Cs1 Np1 O8 P2 (P-3), evaluated at temperature T = 300 K by DFT-r2SCAN → median free path (heat carriers) 9.3 nm, median speed (heat carriers) 1.7 km/s, median lifetime (heat carriers) 5.4 ps
Cu3Au-type PtCu<sub>3</sub>, evaluated at temperature T = 300 K by DFT-r2SCAN → median free path (heat carriers) 14 nm, median speed (heat carriers) 2.3 km/s, median lifetime (heat carriers) 5.3 ps